DFT results

compound & symmetry & method & remark & mixing energy relative to Mg₂Zn₃S₅ and Mg₂Cd₃S₅ in the Imm2 structure [meV atom⁻¹] \\
\hline
ordered Mg₀.₄Zn₀.₂Cd₀.₄S & Imm2 & hybrid DFT (HSE06) & doubtful: it includes the strain energy of another functional's geometry & 1.945 \\